First-principles data

Compound, Space group, Case, Method, ΔEQ(Ir) [mm/s], EFG Vzz (Ir) [×10²¹ V/m²], Asymmetry parameter of the electric field gradient at Ir
Ni2Rh2Ir, R-3m, 193Ir Mössbauer effect, r²SCAN, 1.22, 7.94, 0.00